Simulation summary

Formula  Symmetry  Case  Method  Remark  Electron work function [eV]
Zr4Zn2S  C2/m  (100) surface, 8.9 Å film  HSEsol  -  3.68
CuNi$_3$Ca$_2$Si$_2$  P3m1, #156  (11-20) surface plane, 9.9 Å film  HSE12s  -  3.74
Y$_3$Sb$_2$Te  P-3m1, #164  (11-20) surface plane, 8.6 Å film  BLYP  doubtful  2.95
SnPd$_8$Sb$_2$  C2/m, #12  (110) surface plane, 7.8 Å film  DFT-r2SCAN  -  4.54
TaZr$_4$S$_{10}$  C2/m, #12  atomically thin sheet, 1 layer  HSE06+D3(BJ)  -  5.28
In$_5$Hf$_2$  -  (100)-oriented slab, about 10 Å thick, with Mg for the outermost In  HSE12  -  3.63
TiSc$_2$As$_3$  I4/mmm, #139  (110) surface plane, 10.6 Å film  DFT-PBEsol  -  4.04
Al$_3$ZnLa$_3$Si$_2$  P-62m, #189  (10-10) surface plane, 12.5 Å film  r2SCAN+SOC  -  2.43
Sc3Te4  C2/m  (001) surface, 12.6 Å film  EV93  -  4.19
Cd$_2$Th  P6/mmm, #191  (11-20) surface plane, 7.5 Å film  DFT-HSE06  -  4.03
W$_2$Ta  C2/m, #12  (001) surface plane, 12.1 Å film  optPBE-vdW  -  3.99
β-LiSn  I41/amd  (001) surface, 10.7 Å film  r2SCAN+SOC  -  3.84
PtSbAs  P21/c  (110) surface, 8.8 Å film  r2SCAN+SOC  -  4.61
IrTa$_4$  I4/m, #87  (100) surface plane, 3.6 Å film  BEEF-vdW  -  4.06
NiFeSe$_4$  C2/m, #12  atomically thin sheet, 2 layers  HSEsol  doubtful: this k-mesh is coarse for a metal  5.30
Ag4Al3  -  (100) film, about 11 Å thick ({211} on the underlying cubic axes), with Li for the outermost Ag  DFT-PBEsol  -  2.88
Y4CN  Imma  (110) surface, 5.0 Å film  r2SCAN+rVV10+SOC  -  2.71
Ni5Si  P-62m  (10-10) surface, 14.7 Å film  DFT-HSE06  -  4.37
Sc$_3$Se$_2$S  Immm, #71  (001) surface plane, 11.4 Å film  MS-B86bl  -  2.88
TiPt5  -  (100) film, about 10 Å thick, with Cu for the outermost Pt  vdW-DF-cx  -  3.73
GaIrFe  P-62m, #189  (10-10) surface plane, 4.1 Å film  DFT-r2SCAN  -  4.75
Al$_3$Au$_3$La  Pmmn, #59  (100) surface plane, 8.8 Å film  DFT-PBEsol  -  4.14
In2PAs  P4/mmm  (110) surface, 8.3 Å film  DFT-PBEsol  -  4.79
MoZrSi  Pnma, #62  (100) surface plane, 3.5 Å film  DFT-r2SCAN  -  3.18
Pd$_5$ZrSc$_4$  P4/mmm, #123  (101) surface plane, 9.5 Å film  SG4  -  3.58
NiHfSi$_3$  Cmmm, #65  (100) surface plane, 7.7 Å film  optPBE-vdW  -  4.69
NbW2Mo8  C2/m  (100) surface, 11.2 Å film  DFT-HSE06  -  3.77
CrB-type manganese monoboride  -  (001) surface plane, 17.6 Å film  DFT-PBEsol  -  4.66
(11-20)-oriented CoPtNiSi3 surface  R3m, No. 160  film thickness 7.4 Å  DFT-PBEsol  doubtful: the cells may differ in a second way, such as a distortion that only some of them made, so their differences needn't come from the stated change  4.90
Sc$_3$Y$_2$  I4/mmm, #139  (110) surface plane, 9.5 Å film  DFT-r2SCAN  -  2.77
La2Ni2In  P4/mbm  (100) surface, 3.8 Å film  DFT-PBEsol  -  2.49
Au$_3$RhHf$_2$  P4mm, #99  (110) surface plane, 4.9 Å film  r2SCAN+SOC  -  4.46